Simulation summary

formula  space group  case  method  remark  result
manganese selenide  R-3m, #166  antimony-for-manganese substitution, 1-in-14 replacement  vdW-DF  doubtful: it includes the strain energy of another functional's geometry  ΔE_sub 2.34 eV
RhPt  R-3m, #166  -  PBEsol  -  unit cell dimension a 2.728 angstrom; c-axis lattice parameter 13.28 angstrom
MoSSe  -  chlorine-for-sulfur substitution in a sheet, +1% in-plane biaxial strain, 1 in 12 substituted  PBEsol  -  unit cell dimension a 3.232 angstrom; thickness d from the bottommost to the topmost atom 3.273 angstrom; avg. dopant–NN distance (3 neighbors) 2.480 angstrom; per-atom area change ΔA/A0 0.000 %
rhombohedral bismuth ferrite  -  titanium-for-iron substitution, 1-in-6 replacement  PBEsol  doubtful: the moment doesn't fit the electron count, so bands are partly filled on this k-mesh  net spin magnetization integrated over the cell 4.373 μ_B; maximum site-projected spin moment 3.651 μ_B
CsRbNi2Cl6  P-6m2, #187  neutral missing chlorine atom (site 2 of 2), 30 atoms per supercell, pure elements as reference  PET-OMat-S (machine-learned potential)  -  defect formation enthalpy ΔHf 1.96 eV
Ba2SrCl6  P-62m, #189  -  PBEsol  -  CBM effective mass 0.57 m_e
Mg2GeSiN4  Pc, #7  neutral germanium-on-magnesium antisite (site 2 of 2), 32 atoms/cell  LAK  doubtful  calculated maximum gap around the Fermi energy 2.243 eV
Ti2CO2  I-4m2, #119  (100) slab, t_film = 6.5 Å  PBEsol  -  work function φ 3.69 eV
InGaAsSb  P3m1, #156  (11-20) slab, t_film = 6.5 Å  PBEsol  -  electron affinity χ 4.39 eV
MgPbO2  P4mm  sheet, 1 layer  rev-vdW-DF2  doubtful  ionisation energy 4.49 eV
AlGa3Sb4  P-43m  Sn substituting for Ga, 1 in 12  r²SCAN  doubtful  ΔE_sub 1.20 eV
Si5C2Ge3  Cm  B substituting for Si (site 2 of 5), 1 in 15  GFN1-xTB (tight binding)  doubtful: it relaxed to a cell whose proportions differ from the given one's by over 8%  density of states within about 0.4 eV of the Fermi energy 0.170 states/eV per atom
Rb4B4Se9S3  P1  -  PBEsol  -  average volume per atom 25.5 A^3/atom
Ru3Pt  Imm2, #44  (100) slab, t_film = 4.1 Å  r²SCAN  -  surface energy γ 2.83 J m⁻²
H-lanthanum borate  -  (010) slab, t_film = 7.7 Å  HSE06  -  calculated band gap 5.30 eV
titanium diselenide  -  2D form  PBEsol  -  unit cell dimension a 3.462 angstrom; thickness d from the bottommost to the topmost atom 3.109 angstrom
SbAs4  C2/m, #12  silicon-for-antimony substitution, 1-in-6 replacement  PBE  -  unit cell dimension a 7.718 angstrom; b-axis lattice constant 3.894 angstrom; c-axis lattice parameter 16.01 angstrom; avg. dopant–NN distance (6 neighbors) 2.871 angstrom; relative variation of the volume per atom -1.308 %
HgZn3S2Se2  Pmm2, #25  tellurium-for-sulfur substitution (next to 4 Zn), 1-in-8 replacement  r²SCAN  -  calculated maximum gap around the Fermi energy 1.079 eV; calculated energy of the lowest unoccupied state relative to the highest occupied state 1.079 eV
PdTa2S3Se3  Cm  sheet, 1 layer  PBE+D3(BJ)  doubtful  work function φ 5.23 eV
L11 NiCu  R-3m, #166  (11-20) slab, t_film = 7.4 Å  EAM (force field)  -  surface energy γ 2.78 J m⁻²
Ti2CSi  Pmc21, #26  (010) slab, t_film = 4.7 Å  r²SCAN  -  surface energy γ 2.25 J m⁻²
Hf2ZrW3N6  P-6, #174  neutral missing tungsten atom (6-fold site), 36 atoms/cell  PBEsol  -  density of states within about 0.4 eV of the Fermi energy 0.176 states/eV per atom
AlB5N6  P-62m, #189  -  vdW-DF-C09  doubtful: it includes the strain energy of another functional's geometry  enthalpy of formation -1.35 eV per atom
zinc-blende InP  F-43m  S substituting for P, 1 in 16  PBE+D3(BJ)  doubtful: it includes the strain energy of another functional's geometry  ΔE_sub 0.04 eV
YScNb2O8  P2  -  r²SCAN  doubtful  CBM effective mass 2.21 m_e
IrCoGeSi  P21  (100) surface, 9.4 Å film  PBE  -  mean nearest-neighbour distance 2.388 angstrom; distance between the top and bottom atomic planes of the slab 7.942 angstrom; separation of the closest pair of atoms 2.349 angstrom
Hf2ZrS6  C2/m, #12  2D form, number of layers: 2  HSE06@PBE  -  calculated band gap 2.00 eV
Nb4P4SeS3  C2, #5  -  PBE  doubtful: the average over energy may be far from the value at the Fermi level itself, and can even change the other way  density of states within about 0.4 eV of the Fermi energy 0.520 states/eV per atom
ordered VSe0.5S0.5  Pmmn, #59  -  PBEsol  -  average volume per atom 14.2 A^3/atom
ordered Cd0.6Hg0.4Te  I-4m2, #119  (100) slab, t_film = 6.9 Å  PET-MAD-S 1.6 (machine-learned potential)  -  surface energy γ 0.27 J m⁻²
TiHfCN  R3m  Zr substituting for Hf, 1 in 7  PBE  -  density of states within about 0.4 eV of the Fermi energy 0.301 states/eV per atom
chalcopyrite CuBS2  -  iodine-for-sulfur substitution, 1-in-16 replacement  PBE+D3  -  net spin magnetization integrated over the cell 1 μ_B; maximum site-projected spin moment 0.352 μ_B